First-principles data

Cu(111) (clean) vs. a-SiO₂ (4.1 OH nm⁻²), initial uptake of isopropoxodimethylaluminium after the inhibitor (dimethylamino)trimethylsilane (100 Pa; a full layer wherever it stays), partial pressure of the precursor: 10 Pa by transition-state theory on optB88-vdW//r²SCAN+rVV10 (no better than guessing on published processes) (remark: r2SCAN+rVV10 missed its lab check on sticking probabilities; first steps on ideal surfaces, not a film's selectivity; one patch of a glass that a learned potential made; the reference surface relaxed to a lower form; the slab has a lower form; this approach missed its lab check on selectivity; uptake on Cu(111) may be too high; uptake on SiO2 is rough) => log10 of the Cu(111)/SiO₂ uptake rate ratio at 150 °C 8.8, log10 of the Cu(111)/SiO₂ uptake rate ratio at 250 °C 8.3